First-principles data

Calculations on triclinic Sc11Nb3O24 [P1, #1] with r2SCAN+rVV10 yield a formation energy of -3.67 eV per atom.